{"compound": "pristine monoclinic HfO2(-111)", "system": "surface Hf atom (bonded to 6 O, and to O of the adsorbate; 1.4 Å below the adsorbate-free surface's top heavy atom; one of 3 alike) beside intact adsorbed dicobalt hexacarbonyl tert-butylacetylene, coverage 0.76 per nm²", "method": "r²SCAN ΔSCF on r²SCAN+rVV10 geometries", "remark": "its lab check passed, but had no case like this; at best metastable, as a reacted form is lower; less sure for a transition metal in a compound", "Hf 4f7/2 core-level shift excluding final-state screening, relative to the same line of the substrate [eV]": 0.08}